Simulation summary

Formula	Space group	Case	Functional	Result
InAl4N5	R-3m, no. 166	pressure: 8 GPa	DFT (PBEsol)	frequency of the lowest Γ-point optical mode (negative values denote imaginary frequencies) 125.5 cm⁻¹; orientation-averaged phonon thermal conductivity at 300 K 25.39 W m-1 K-1; lattice thermal conductivity perpendicular to the c axis at 300 K 30.38 W m-1 K-1; c-axis phonon thermal conductivity κ_ph at T = 300 K 15.42 W m-1 K-1; average lattice thermal conductivity of the isotopically pure crystal at 300 K 25.43 W m-1 K-1
Ta3W2Co	P4/mmm, no. 123	using the Ta3W2Mo cell parameters	DFT (PBEsol)	density of states N(E) averaged over approximately E_F ± 0.2 eV 0.866 states/eV per atom
NaCrTiS4	Cm, no. 8	pressure: 2.5 GPa	r2SCAN meta-GGA	volume 19.3 Å^3/atom
MoW3	Immm, no. 71	biaxial ε_∥ = +2%, (010) plane	r2SCAN+SOC	density of states N(E) averaged over approximately E_F ± 0.2 eV 0.419 states/eV per atom; mean magnitude of the group velocity on the Fermi surface 7.121 10⁵ m/s; strain energy E_s 20.54 meV/atom; mean in-plane normal stress in the tension-positive convention 9.857 GPa